In<sub>2</sub>AlPSb<sub>2</sub> (space group P3m1, #156)
functional: PBEsol
Debye temperature derived from elastic moduli: 231.8 K

SrBiSbO<sub>6</sub> (space group P312, #149)
functional: PBEsol+D3(BJ)
Debye temperature derived from elastic moduli: 335.8 K

ZrSnSi<sub>2</sub>O<sub>8</sub> (space group Cm, #8)
functional: rigid-ion Morse (force field)
Debye temperature derived from elastic moduli: 298.3 K

CuAu-ordered InGaP2 (space group P-4m2)
functional: PBEsol
Debye temperature derived from elastic moduli: 350.5 K

SnSiO<sub>4</sub> (space group Pnc2, #30)
functional: PBEsol
Debye temperature derived from elastic moduli: 594.8 K

Zr<sub>5</sub>Be (space group R32, #155)
functional: PET-OMAD-S (machine-learned potential)
Debye temperature derived from elastic moduli: 244.0 K

Lu<sub>3</sub>GaO<sub>6</sub> (space group R-3, #148)
functional: r²SCAN
Debye temperature derived from elastic moduli: 405.7 K

IrRhO<sub>4</sub> (space group Cmmm, #65)
functional: MACE-MPA-0 (machine-learned potential)
Debye temperature derived from elastic moduli: 429.2 K

Hf<sub>2</sub>TiSi<sub>3</sub>O<sub>12</sub> (space group P2, #3)
functional: MACE-MPA-0 (machine-learned potential)
Debye temperature derived from elastic moduli: 325.5 K

CdZn<sub>5</sub>S<sub>2</sub>O<sub>4</sub> (space group P3m1, #156)
functional: SevenNet-0 (machine-learned potential)
Debye temperature derived from elastic moduli: 312.6 K

HfGeSi4N8 (space group Pm)
functional: GFN1-xTB (tight binding)
Debye temperature derived from elastic moduli: 434.4 K

InGaN<sub>2</sub> (space group P-4m2, #115)
functional: PET-MAD-S 1.6 (machine-learned potential)
Debye temperature derived from elastic moduli: 478.9 K

InAlSe<sub>3</sub> (space group Cc, #9)
functional: PBEsol
Debye temperature derived from elastic moduli: 204.9 K

Sb4S3Te3 (space group P21/m)
functional: MACE-MPA-0+D3(BJ) (machine-learned potential)
Debye temperature derived from elastic moduli: 119.9 K

HfTiN<sub>2</sub>O (space group Cc, #9)
functional: SevenNet-l3i5 (machine-learned potential)
Debye temperature derived from elastic moduli: 485.1 K

Cd3SSeTe (space group Cm)
functional: PBE
Debye temperature derived from elastic moduli: 181.3 K